crystal & case & theory & remark & activation barrier from the adsorbed reactant [eV] & reverse activation barrier from the separately adsorbed products [eV] \\
\hline
splitting of surface-bound N2H4 into surface-bound NH2NH and H on the molybdenum (110) surface already carrying 2.3 ethylcyclopentadienyl ligands per square nanometer & 1.75 nm² cell & rev-vdW-DF2 & this method missed its lab check on clean surfaces' barriers & 0.47 & 1.76 \\